Computed values

A surface N atom (bonded to 2 Si, and to C and Mo of the adsorbate; 0.3 Å below the adsorbate-free surface's top heavy atom) beside reacted Mo(CO)6 (split into C5MoO5 (on N and Si) and CO (on N and Si)) on clean β-Si3N4(0001) surface (adsorption density 0.67 nm⁻²) was studied in r²SCAN+rVV10 (remark: the surface is metastable, as it has a lower form; other products may be lower), where its shortest N-Si bond distance equals 1.80 angstrom, its longest N–Si bond length equals 1.82 angstrom, its N(surface)-C(adsorbate) bond distance equals 1.44 angstrom and its N(surface)-Mo(adsorbate) bond distance equals 2.33 angstrom.